Calculations on a neutral S vacancy defect (VS) (4-fold site) in rhombohedral BaMo6S8 (R-3) (30-atom host supercell, chemical potentials taken from the elemental phases) with BLYP (remark: doubtful: it includes the strain energy of another functional's geometry) yield a formation energy of 2.87 eV.

Calculations on a neutral Zn vacancy in Mg2ZnO3 (P21/m) (24-atom cell, from the pure elements) with LDA yield a formation energy of 5.56 eV.

With r2SCAN, we obtain for a neutral Hf vacancy (site 3 of 3) in Hf3Zr2C2N3 (Cm) (30-atom cell, from the pure elements) (remark: doubtful: it includes the strain energy of another functional's geometry) a formation energy of 4.38 eV.

With PBE, we obtain for a neutral O vacancy (site 1 of 2) in KTaO3 (P4/mmm) (under -1% of biaxial strain in the (001) plane, 30-atom cell, from the pure elements) a formation energy of 6.09 eV.

Calculations on a neutral O vacancy defect (VO) in zincite (zinc(II) oxide) (oxygen-rich, 36 atoms/cell) with PBE yield a formation energy of 3.74 eV.

With r2SCAN, we obtain for a neutral O vacancy defect (VO) (next to 2 Ta) in tetragonal K2TaNbO6 (P4/mmm) (40-atom host supercell, chemical potentials taken from the elemental phases) (remark: doubtful) a formation energy of 6.29 eV.

With r2SCAN, we obtain for a neutral I vacancy defect (VI) in rhombohedral cesium germanium triiodide (CsGeI3) (R3m) (45-atom host supercell, chemical potentials taken from the elemental phases) a formation energy of 2.46 eV.

With PET-OMat-S+D3(BJ) (machine-learned potential), we obtain for a neutral W vacancy (site 1 of 2) in W3MoS8 (Imm2) (24-atom cell, from the pure elements) a formation energy of 6.35 eV.

Calculations on a neutral Si vacancy defect (VSi) (next to 2 Pd, 4 Pt and 2 Si) in monoclinic Pt3PdGeSi3 (Pm) (32-atom host supercell, chemical potentials taken from the elemental phases) with PET-OMat-S (machine-learned potential) yield a formation energy of 1.22 eV.

Calculations on neutral antisite Te on the Hg sublattice (TeHg) in orthorhombic CdHgSeTe (Pmm2) (32-atom host supercell, chemical potentials taken from the elemental phases) with SevenNet-l3i5 (machine-learned potential) yield a formation energy of 0.92 eV.

With r2SCAN, we obtain for neutral antisite Li on the Mg sublattice (LiMg) in half-Heusler LiMgAs (48-atom host supercell, chemical potentials taken from the elemental phases) a formation energy of 0.95 eV.

With SevenNet-0+D3(BJ) (machine-learned potential), we obtain for a neutral Al vacancy defect (VAl) in rhombohedral GaAlO3 (R32) (40-atom host supercell, chemical potentials taken from the elemental phases) a formation energy of 11.93 eV.

Calculations on neutral antisite In on the Ga sublattice (InGa) (next to 1 In and 3 Se) in trigonal In2Ga2Se3Te (P3m1) (32-atom host supercell, chemical potentials taken from the elemental phases) with vdW-DF-C09 yield a formation energy of 0.05 eV.

Calculations on a neutral N interstitial in Os (P63/mmc) (under +1.5% of biaxial strain in the (0001) plane, 36-atom cell, from the pure elements) with PBEsol yield a formation energy of 2.82 eV.

With PBE, we obtain for a neutral Si vacancy defect (VSi) in orthorhombic SnSiO4 (C2221) (24-atom host supercell, chemical potentials taken from the elemental phases) a formation energy of 14.06 eV.

Calculations on a neutral O vacancy defect (VO) (next to 2 Ru and 1 Ti) in rhombohedral TiRu3O8 (R-3) (24-atom host supercell, chemical potentials taken from the elemental phases) with LDA (remark: doubtful: it includes the strain energy of another functional's geometry) yield a formation energy of 4.19 eV.